Q: What does MACE-MPA-0 (machine-learned potential) give for W3MoS4Se4 (P-6m2) (remark: doubtful: it includes the strain energy of another functional's geometry)?
A: The E_form is -0.67 eV/atom.